{"formula": "Cs2Se5", "sg": "C2/m", "xc": "r2SCAN+rVV10", "CBM effective mass [mₑ]": 0.52}
{"formula": "AgAlCuF6", "sg": "P-31c", "xc": "hybrid DFT (HSE06)", "computed direct gap Eg^dir [eV]": 3.30}